Calculated properties

MACE-MPA-0 (machine-learned potential) run on Pb3SSnTe3 in Pmm2, no. 25 finished: volume = 33.5 Å³/atom
r2SCAN run on AgCd2GaSSe3 in Cm, no. 8 finished: formation energy = -0.67 eV/atom
WC run on Ca2Pt5AuAl4 in Cmmm, +1.5% uniaxial strain along [001] (remark: doubtful) finished: density of states within about 0.4 eV of the Fermi level = 0.322 states/eV per atom, energy relative to the unstrained cell = 2.751 meV/atom
r2SCAN run on Rh (rhodium metal) in P63/mmc, no. 194, (0001) in-plane biaxial strain of -1% finished: strain normal to the (0001) plane = 0.634 %
PBEsol run on BaEu3Zn2 in P4mm, no. 99 finished: density of states within about 0.2 eV of the Fermi level = 1.705 states/eV per atom, spin polarisation near the Fermi level = 43.03 %, shear modulus (Hill average) = 15.50 GPa, Young's modulus (Hill average) = 37.65 GPa, elastic constant C11 = 43.85 GPa, elastic constant C12 = 14.56 GPa
r2SCAN run on Be3Hg2ZnSe6 in P3m1, on the lattice of Be3Hg2ZnS6 finished: mean distance to the nearest neighbour = 2.227 Å, mean distance from the Se site to its first shell of neighbours = 2.288 Å
HSE06 run on AsLaZn in Cmcm, no. 63 finished: volume = 22.5 Å³/atom
LDA run on BaFPSr in P4/nmm, no. 129 finished: calculated band gap = 1.27 eV
PET-OMat-S (machine-learned potential) run on BeCd4Te5 in I-4, no. 82 finished: bulk modulus = 38 GPa
DD-RSH-CAM+SOC run on Y6MoO12 in R-3, +1.5% shear strain between [11-20] and [1-100] finished: calculated smallest direct gap = 4.839 eV
PBEsol run on Ge2C3 in I-4m2 finished: lowest optical phonon at the zone centre (negative if imaginary) = 109.5 cm⁻¹
r2SCAN run on EuMn2P2 in P-3m1, no. 164, at the lattice parameters of EuMn2As2 finished: net magnetic moment = 3.30 μB/atom